Simulation summary

crystal & symmetry & functional & ΔH$_{f}$ [eV/atom] \\
\hline
orthorhombic Ti$_{6}$V$_{6}$Mn$_{2}$Cu & Fmmm, No. 69 & PBEsol & -0.08 \\